First-principles data

Task: estimate the rev-vdW-DF2 result for the band of the wag of H bonded to Mo and Si (one mode per cell) at the reacting site after the step SiH3(NiPr2) → SiH3* + NiPr2* on bare Mo(110) (1.1 nm² cell) (remark: not checked against measurements; the product may have lower forms).
Answer: infrared band strength per cell for out-of-plane polarisation 0.0 km/mol

Q: What does rev-vdW-DF2 give for the band of the bend of OH bonded to Si (mixed with the rock of CH3 bonded to N; antisymmetric N-C stretch of CH3 bonded to N; the higher in wavenumber of 2 such; one mode per cell) at the reacting site after the step O-SiMe3* + ZrCp(NMe2)3 → O-Zr(C5H5)(NMe2)2* + SiMe3(NMe2) (earlier: SiMe3(NMe2) binds at O-H and loses NMe2 as HNMe2) on hydroxylated α-cristobalite SiO$_2$(101) (single silanols, 4.9 OH/nm²) (slab model with a cell area of 1.6 nm²) (remark: not checked against measurements; the product may have lower forms)?
A: The infrared band strength per cell for out-of-plane polarisation is 72 km/mol.

Q: What does GGA-PBEsol give for the band of the antisymmetric Si-N stretch of NH bonded to two Si (the lower in wavenumber of 2 such; one mode per cell) at the reacting site after the step N-H* + Si(nPr)Cl3 → N-Si(nPr)Cl2* + HCl on β-Si$_3$N$_4$(0001) with 6.0 NH$_2$/nm² and 6.0 NH/nm² (slab model with a cell area of 1.5 nm²) (remark: not checked against measurements; the product may have lower forms; less sure, as it couples to atoms that were held; rough, from few k-points)?
A: The infrared band strength per cell, summed over the two in-plane axes is 430 km/mol.

Q: What does r²SCAN+rVV10 give for the band of the antisymmetric N-C stretch of CH3 bonded to N (mixed with the rock of CH3 bonded to N; the higher in wavenumber of 2 such; 3 modes per cell) at the reacting site after the step Hf(NMe2)4 → Hf(NMe2)3* + NMe2* on bare (111)-oriented Ir (slab model with a cell area of 1.0 nm²) (remark: not checked against measurements; the product may have lower forms)?
A: The infrared band strength per cell for out-of-plane polarisation is 5.5 km/mol.

Q: What does rev-vdW-DF2 give for the band of the bend of OH bonded to Ga and In (the 3rd highest in wavenumber of 4 such; one mode per cell) at the reacting site before the step O-SiH2(NEt2)* + H2O → O-SiH2(OH)* + HNEt2 (earlier: SiH2(NEt2)2 binds at O-H and loses NEt2 as HNEt2) on amorphous InGaZnO4 with 6.9 OH per nm² (1.2 nm² cell) (remark: not checked against measurements; one small patch, and a learned potential made the glass)?
A: The infrared band strength per cell for out-of-plane polarisation is 6.0 km/mol.

Q: What does r²SCAN+rVV10 give for the band of the O-H stretch of OH bonded to Hf (3 modes per cell) at the reacting site before the step O-H* + O-Hf(OH)3* → (O)2Hf(OH)2* + H2O (earlier: HfCl4 binds at O-H and loses Cl as HCl, then H2O replaces the grafted group's Cl with OH, releasing HCl (three times)) on hydroxylated α-Al$_2$O$_3$(0001) with a bridging OH density of 15.3 nm⁻² (slab model with a cell area of 1.4 nm²) (remark: not checked against measurements)?
A: The infrared band strength per cell for out-of-plane polarisation is 54 km/mol.

Task: estimate the GGA-PBEsol result for the band of the symmetric Mo-F stretch of F bonded to Mo (one mode per cell) at the reacting site after the step MoF6 → MoF5* + F* on bare monoclinic HfO2(-111) (1.3 nm² cell) (remark: not checked against measurements; other bonds also changed, which the equation doesn't show; the product may have lower forms; rough, from few k-points).
Answer: infrared band strength per cell, summed over the two in-plane axes 44 km/mol

Q: What does GGA-PBEsol give for the band of the rock of NH2 bonded to Ga (one mode per cell) at the reacting site after the step N-H* + SiMe3(NMe2) → N-SiMe3* + HNMe2 on GaN(10$\bar{1}$0) with all Ga on-top sites singly occupied by NH$_2$ and all N on-top sites by H (slab model with a cell area of 1.0 nm²) (remark: not checked against measurements; another conformer than in r2SCAN+rVV10; the product may have lower forms; rough, from few k-points)?
A: The infrared band strength per cell, summed over the two in-plane axes is 70 km/mol.